First-principles data

r2SCAN+rVV10 gives Tl4SrPbTi2S8 in P2 a modulus of elasticity in shear of 10 GPa and a modulus of elasticity of 26 GPa.
r2SCAN+rVV10 gives CuCdPtTiO6 in P2221 a modulus of elasticity in shear of 64 GPa and a modulus of elasticity of 172 GPa.
r2SCAN+rVV10 gives 3R-MoTe2 in R3m a modulus of elasticity in shear of 27 GPa and a modulus of elasticity of 66 GPa.
r2SCAN+rVV10 predicts that InVO4 in Cmcm has a modulus of elasticity in shear of 45 GPa and a modulus of elasticity of 116 GPa.